initially clean anatase TiO2(101) after substitution of 5.2 O atoms per nm², each by 2 F, reaction O(surface) + 2 HF(g) → 2 F(surface) + H2O(g), 1.16 nm² cell by r²SCAN+rVV10 (remark: not checked against measurements) → mean reaction energy (from zero up to this coverage) -1.53 eV, mean reaction energy (from 3.4 per nm² up to this coverage) -1.51 eV
free-standing HfO2 slab (parent phase: polar orthorhombic Pca21, orientation: (010), cation layers: 6), polar axis c, 1×2 cell, bare by HSE06 on r²SCAN+rVV10 geometries (remark: not checked against measurements; the k-mesh can miss a band edge) → ionisation energy (mean of both faces) 8.16 eV, electron affinity (mean of both faces) 2.76 eV, calculated band gap (counting any surface states) 5.39 eV
AlN(10-10) with NH2 and H coadsorbed one per site on all first-layer Al and N atoms respectively, band of the C-H stretch of CH3 bonded to N (the 2nd highest in wavenumber of 3 such; 2 modes per cell) at the reacting site after the step N-H* + Hf(NEtMe)4 → N-Hf(NEtMe)3* + HNEtMe, 0.9 nm² cell by r²SCAN+rVV10 (remark: noisy force constants; the product may have lower forms) → Cartesian force constant between the bond's two atoms (along the bond) 27.2 eV/Å²
Br-atom loss on electron ionization of gaseous SiHCl2Br (products: SiHCl2⁺ + Br + 2 e⁻) by ωB97M-V//ωB97X-D3(BJ) (remark: not checked against measurements) → thermochemical threshold energy at 0 K 11.64 eV
H2O + SiF2(OH)(OSiF3) reaction yielding SiF3(OH) + SiF2(OH)2 in water, undissociated molecules at 1 mol/L in pure water, no explicit solvent by r²SCAN-D4/SMD//B3LYP-D4 (remark: checked against only a few measurements) → Gibbs energy of reaction at 25 °C -10.7 kJ/mol
abstraction SiCl(CH3)3(g) + H(g) → SiCl(CH2)(CH3)2(g) + H2(g) by ωB97X-D3(BJ) → reaction entropy at 298 K and 1 bar 33.9 J/(mol K), zero-point contribution to the reaction enthalpy -9.4 kJ/mol
Cu in Fm-3m, migration of the hydrogen interstitial, at the highest saddle for diffusion in three dimensions, H next to 3 Cu by r2SCAN → vibrational energy ħω of H in the fixed host (lower of two modes across the path) 185 meV, vibrational energy ħω of H in the fixed host (higher of two modes across the path) 185 meV
reaction AlH(CH3)2* → AlH(CH3)* + CH3* on Al-terminated γ-TiAl(110) by r²SCAN+rVV10//rev-vdW-DF2 (remark: this method puts whole depositions too far uphill; the slab's lower magnetic state isn't used) → reaction energy (each species adsorbed separately) 0.14 eV
decomposition of an adsorbed C6 chain to adsorbed CCCCC and a carbon adatom on the (111) surface of iridium, chain-C6: a chain of bare carbon atoms by harmonic transition-state theory on rev-vdW-DF2 (remark: this method missed its lab check on barriers) → log10 of the forward rate constant in s⁻¹ (200 °C) -1.5, log10 of the forward rate constant in s⁻¹ (300 °C) 1.0, log10 of the forward rate constant in s⁻¹ (400 °C) 2.9, log10 of the backward rate constant in s⁻¹ (300 °C, per site at unit coverages) 0.4
wet-etch step in which aqueous HF and H3O⁺ together break the Ge-O bond of the SiGe oxide model Ge(OH)3-OSiH3, 3 further explicit waters, etchant at 1 mol/L, its parts already together, associative path by ωB97M-V/C-PCM//B3LYP-D4 (remark: this method missed its lab check) → Gibbs energy of the reactant complex relative to the separated reactants (25 °C) 35.9 kJ/mol, Gibbs energy of the first transition state relative to the separated reactants (Ge-F forms and H transfer, 25 °C) 44.2 kJ/mol, Gibbs energy of the first intermediate relative to the separated reactants (adduct, 25 °C) 40.1 kJ/mol, Gibbs energy of the second intermediate relative to the separated reactants (adduct, 25 °C) 22.7 kJ/mol, Gibbs energy of the third transition state relative to the separated reactants (Ge-O breaks, 25 °C) 24.1 kJ/mol, Gibbs energy of the product complex relative to the separated reactants (25 °C) 31.8 kJ/mol
amorphous SiO2 surface bearing 4.1 OH groups per nm², reaction O-H* + Ru(EtCp)(NC4H4) → O-Ru(EtCp)* + pyrrole (Ru(EtCp)(NC4H4) = (ethylcyclopentadienyl)(pyrrolyl)ruthenium) at a full inhibitor layer of acetic acid (bound by AcOH + OH* → C2H3O2* + H2O; 3.4 per nm²), 1.45 nm² cell by r²SCAN+rVV10 (remark: not checked against measurements; from a constrained structure, not a true saddle; one patch of a glass that a learned potential made; the slab has a lower form) → transition-state energy (relative to the separated reactants) 1.63 eV, activation barrier (from the adsorbed state) 2.38 eV, shift of the transition-state energy by the inhibitor (inhibited less uninhibited surface, each at its best site) 2.09 eV
Rh(acac)(CO)2 adsorbed on Rh(111) precovered with 10.2 H per nm², 1.57 nm² cell, acac: acetylacetonate by optB88-vdW//rev-vdW-DF2 (remark: the same calculation in rev-vdW-DF2 missed its lab check on clean surfaces) → adsorption energy (negative if bound) -2.96 eV, change in adsorption energy from the clean surface (positive if weaker) 0.31 eV
amorphous MoO3 with an OH density of 4.1 nm⁻², as a model of native Mo oxide, reaction O-H* + MoO2(acac)2 → O-MoO(OH)(acac)2* (MoO2(acac)2 = bis(acetylacetonato)dioxomolybdenum), 1.46 nm² cell by optB88-vdW//r²SCAN+rVV10 (remark: not checked against measurements; one patch of a glass that a learned potential made) → reaction energy (from the separated reactants to the adsorbed products) -0.95 eV
clean stepped Si(001)-2×1 with rebonded SB steps, reaction AsH3(g) → AsH2* + H* (dissociative adsorption) at two neighbouring rebonded atoms at a step's foot (bare Si and bare Si), 4.73 nm² cell by HSE06-D3(BJ)//r²SCAN+rVV10 (remark: r2SCAN+rVV10 missed its lab check on barriers; a structure isn't fully relaxed; the steps were kept buckled, though a level form with spins is lower in some methods) → reverse barrier 2.30 eV
reaction NiCl* → Ni* + Cl* on Al/Ni-terminated NiAl(110) precovered with 7.5 Al(CH3) per nm², 0.94 nm² cell by rev-vdW-DF2 (remark: this method missed its lab check on clean surfaces' barriers; the layer rearranges into a higher form than its reference, and a lower one may exist; an adsorbed state may be short-lived; the barrier may be too high, as the path starts above the reactants' lowest state; a reactant or product has no intact minimum) → activation barrier from the adsorbed reactant 0.79 eV
free-standing HfO2 slab (parent phase: polar orthorhombic Pca21, orientation: (100), cation layers: 6), polar axis c, 1×2 cell, bare, doped with 2 Al for Hf and 1 O vacancy per 51 Å² cell, dopants in the outermost cation layer by LDA on r²SCAN+rVV10 geometries (remark: not checked against measurements; the doped film is only metastable) → solution energy (taking up corundum and giving off monoclinic HfO2) -0.020 eV per Al, change on doping in the vacuum-level step (face near the dopants minus far face) 0.40 eV